Calculated properties

Q: What does r2SCAN-D4//ωB97X-D3(BJ) give for the gas-phase ion-pair formation e⁻ + GaF3(py) → GaF3⁻ + pyridine⁺ + e⁻ (py: pyridine) (remark: not checked against measurements)?
A: The Eth (thermochemical, 0 K) is 8.65 eV.

Task: estimate the PBE0-D3(BJ)//ωB97X-D3(BJ) result for the ion-pair process e⁻ + GaCl2(OH2) → [GaCl2]⁻ + [H2O]⁺ + e⁻ (gas phase) (remark: not checked against measurements).
Answer: Eth (thermochemical, 0 K) 10.00 eV

Q: What does CCSD(T)//ωB97X-D3(BJ) give for the gas-phase dissociative electron attachment e⁻ + GaOBr → GaO⁻ + Br (remark: not checked against measurements)?
A: The Eth (thermochemical, 0 K) is 0.55 eV.

Task: estimate the B2GP-PLYP-D3(BJ)//ωB97X-D3(BJ) result for the gas-phase ion-pair formation e⁻ + RhH(PF3) → Rh(PF3)⁺ + H⁻ + e⁻ (remark: not checked against measurements).
Answer: Eth (thermochemical, 0 K) 10.15 eV

Task: estimate the PBE0-D3(BJ)//ωB97X-D3(BJ) result for the ion-pair process e⁻ + Ru(CO)(N2) → [Ru(CO)]⁻ + [N2]⁺ + e⁻ (gas phase) (remark: not checked against measurements).
Answer: Eth (thermochemical, 0 K) 15.66 eV

Task: estimate the PBE0-D3(BJ)//ωB97X-D3(BJ) result for the gas-phase dissociative ionization e⁻ + ZrCpH → ZrH + Cp⁺ + 2 e⁻ (remark: not checked against measurements; a ground state's spin is unsure).
Answer: Eth (thermochemical, 0 K) 12.87 eV

Q: What does ωB97M-V//ωB97X-D3(BJ) give for the gas-phase ion-pair formation e⁻ + HfCpMe2 → HfMe2⁺ + Cp⁻ + e⁻ (remark: not checked against measurements)?
A: The Eth (thermochemical, 0 K) is 9.09 eV.

Task: estimate the ωB97M-V//ωB97X-D3(BJ) result for the gas-phase dissociative ionization e⁻ + AlMe2(CH2tBu) → AlMe2⁺ + CH2tBu + 2 e⁻ (remark: not checked against measurements).
Answer: Eth (thermochemical, 0 K) 9.49 eV

Task: estimate the PBE0-D3(BJ)//ωB97X-D3(BJ) result for the reaction AsHI(g) + e⁻ → AsH(g) + I⁻(g) (remark: not checked against measurements).
Answer: Eth (thermochemical, 0 K) -0.81 eV

Q: What does ωB97M-V//ωB97X-D3(BJ) give for the gas-phase ion-pair formation e⁻ + BMe2(OMe) → BMe2⁺ + OCH3⁻ + e⁻ (remark: not checked against measurements)?
A: The Eth (thermochemical, 0 K) is 10.26 eV.

Q: What does PBE0-D3(BJ)//ωB97X-D3(BJ) give for the gas-phase dissociative ionization e⁻ + BH3(PMe3) → BH3⁺ + PMe3 + 2 e⁻ (remark: not checked against measurements)?
A: The Eth (thermochemical, 0 K) is 13.63 eV.

Task: estimate the CCSD(T)//ωB97X-D3(BJ) result for the gas-phase dissociative ionization e⁻ + SiH3(OSiMe3) → SiH3 + OSiMe3⁺ (rearranged) + 2 e⁻ (remark: not checked against measurements).
Answer: Eth (thermochemical, 0 K) 11.57 eV